First-principles data

When the (210) surface of MoPt3Si4 [Pnma] is calculated with GGA-PBEsol, the electron work function is 5.02 eV.
We ran r2SCAN meta-GGA on the (010) face of WTaB [Cmcm] and found that its electron work function is 5.08 eV.
We ran r2SCAN meta-GGA on the (130) face of Zn₃Pt₄Ca₂ [Cmce] and found that its electron work function is 3.75 eV.
When the (112) face of AlPt₂CaSi [P4/nmm] is calculated with r2SCAN meta-GGA, the electron work function is 3.98 eV.
When the (111) face of Ir₄CrV₃ [Cmmm] is calculated with r2SCAN meta-GGA, the electron work function is 4.45 eV.
When the (12-32) surface of Zr2NiAl3 [R-3m] is calculated with r2SCAN+rVV10, the electron work function is 3.97 eV.
We ran r2SCAN meta-GGA on the (231) surface of Zr3As [P42/n] and found that its electron work function is 3.66 eV.
We ran r2SCAN meta-GGA on the (102) face of Al₂CuMn [P4/mmm] and found that its electron work function is 4.60 eV.
We ran r2SCAN+rVV10 on the (101̄2) face of CdMg₃Th₂ [P6₃/mmc] and found that its electron work function is 3.45 eV.
When the (011) surface of CuSbTe [Pnma] is calculated with r2SCAN meta-GGA, the electron work function is 4.85 eV.
When the (101) face of RhHfSi [Pnma] is calculated with r2SCAN meta-GGA, the electron work function is 3.78 eV.
We ran r2SCAN meta-GGA on the (011̄5) face of IrNi₃Sc₂ [R3̄m] (spin polarisation off) and found that its electron work function is 4.07 eV.
When the (0001) face of CuRhBa₂ [P6₃/mmc] is calculated with r2SCAN+rVV10, the electron work function is 2.61 eV.
When the (101̄1) face of Mo₂W₃Nb₂ [R3̄m] is calculated with r2SCAN meta-GGA, the electron work function is 3.74 eV.
We ran r2SCAN meta-GGA on the (201̄) face of Cu₇Ge [P2₁/m] and found that its electron work function is 4.55 eV.
We ran r2SCAN+rVV10 on the (103) face of Sc₃As₂Se [Immm] and found that its electron work function is 3.47 eV.
When the (210) face of GaNiLu [Pnma] (spin polarisation off) is calculated with r2SCAN meta-GGA, the electron work function is 3.68 eV.
We ran r2SCAN+rVV10 on the (010) surface of Ba2F5 [Ibam] and found that its electron work function is 7.87 eV.
We ran r2SCAN meta-GGA on the (112̄2) face of V₂Ti₃Ge₃ [P6₃/mcm] and found that its electron work function is 4.17 eV.
When the (101̄) face of Sb₃Te₂S₂ [C2/m] is calculated with r2SCAN+rVV10, the electron work function is 4.29 eV.
We ran r2SCAN meta-GGA on the (0001) surface of Ni5Al6 [P-3m1] (no spin) and found that its electron work function is 4.42 eV.
When the (10-12) surface of Y5CuPb3 [P63/mcm] is calculated with r2SCAN+rVV10, the electron work function is 3.53 eV.
We ran r2SCAN meta-GGA on the (101̄) face of Hf₃K₂Se₆ [C2/m] and found that its electron work function is 3.10 eV.
When the (110) surface of Ti2NbO6 [P42/mnm] is calculated with r2SCAN meta-GGA, the electron work function is 4.70 eV.
We ran r2SCAN+rVV10 on the (101̄2) face of Ge₂Te₃ [P3̄1m] and found that its electron work function is 4.80 eV.
We ran r2SCAN meta-GGA on the (210) face of Al₃Ho [Pm3̄m] and found that its electron work function is 3.47 eV.
When the (211) surface of Ti3Ge2 [P4/mbm] is calculated with r2SCAN meta-GGA, the electron work function is 4.07 eV.
When the (111) face of dizirconium silicide [I4/mcm] is calculated with r2SCAN meta-GGA, the electron work function is 3.66 eV.
When the (100) face of Ga₃Zr₂ [Fdd2] is calculated with r2SCAN meta-GGA, the electron work function is 3.87 eV.
We ran r2SCAN meta-GGA on the (101) face of CoMnGe [Pnma] and found that its electron work function is 4.36 eV.
We ran r2SCAN meta-GGA on the (331) face of fcc strontium and found that its electron work function is 2.59 eV. Experiment gives Sr (Fm-3m) a work function of 2.74 eV (mean of literature values, surface cleanliness less certain).
When the (112̄3) face of Zr₃O [R3̄c] is calculated with r2SCAN meta-GGA, the electron work function is 3.68 eV.